Calculated properties

With DFT-r2SCAN, we obtain for CoPd2Te2 in Ibam a V/N of 18.4 Å^3/atom.
With DFT-HSE06, we obtain for CaSnF4 in P4/mmm a computed band gap E_g of 4.54 eV.
With Meep, on r2SCAN with the gap of HSE06, we obtain for orthorhombic MgSiN2 in Pna21 a metalens zone efficiency at 633 nm of 25 %.
With G₀W₀@r2SCAN, we obtain for O3Te in R-3c a computed direct–fundamental quasiparticle gap difference (G₀W₀, electron–hole interaction neglected) of 0.03 eV.